Calculations on Na2Sn5Bi (space group I4/mmm) with WC (remark: doubtful: the cell and its end members may not have kept one structure) yield an energy of mixing from NaSn3 and NaBi3 in the Pm-3m structure of -2.452 meV/atom. Calculations on NaSnBi2 (space group P4/mmm) with WC (remark: doubtful: the cell and its end members may not have kept one structure) yield an energy of mixing from NaSn3 and NaBi3 in the Pm-3m structure of -9.458 meV/atom.